First-principles data

According to r2SCAN+rVV10, NaTaTe2 (P63/mmc) has a V/N of 24.8 A^3/atom.
At the r2SCANh level, SrPt3O6 (Cmmm) shows a V/N of 12.2 A^3/atom.
According to r²SCAN, B1 C6 N1 Si8 (Pmn21) has a V/N of 10.5 A^3/atom.
According to r2SCAN+rVV10, Bi3 Na3 S2 Se4 (P-3m1) has a V/N of 25.3 A^3/atom.
According to r²SCAN, Cs1 Dy1 Ge4 Rh4 (P4/mmm) has a V/N of 21.3 A^3/atom.
According to HSEsol, Br36 Mg6 Pd1 Ti5 (P321) has a V/N of 29.1 A^3/atom.
At the r²SCAN level, Ca1 Dy1 Ru2 Si2 (P4/nmm) shows a V/N of 19.5 A^3/atom.
According to r²SCAN, Ga1 Ir4 Ta3 (C2/m) has a V/N of 15.5 A^3/atom.